Within DFT (r2SCAN), CuRh<sub>2</sub>Y<sub>3</sub> (P-3m1) is found to have an interfacial work of adhesion to the α-alumina (0001) surface, computed with r2SCAN of 2.96 J/m² and a wetting ratio W<sub>a</sub>/W<sub>c</sub> on α-Al₂O₃(0001) from the r2SCAN meta-GGA of 1.21.
Within DFT (r2SCAN), VGe (P2<sub>1</sub>3) is found to have an interfacial work of adhesion to the α-alumina (0001) surface, computed with r2SCAN of 0.72 J/m², an interface energy γ<sub>int</sub> on (0001) sapphire from r²SCAN of 2.84 J/m² and a wetting ratio W<sub>a</sub>/W<sub>c</sub> on α-Al₂O₃(0001) from the r2SCAN meta-GGA of 0.21.
Within DFT (r2SCAN), Zr2MoPd (Fm-3m) (partner: sapphire(0001)) is found to have an interfacial work of adhesion to the α-alumina (0001) surface, computed with r2SCAN of 2.87 J/m² and a wetting ratio W<sub>a</sub>/W<sub>c</sub> on α-Al₂O₃(0001) from the r2SCAN meta-GGA of 0.67.
FeMn<sub>2</sub>Ge<sub>3</sub> (Cmmm) was studied in DFT (r2SCAN), where its interfacial work of adhesion to the α-alumina (0001) surface, computed with r2SCAN equals 1.73 J/m².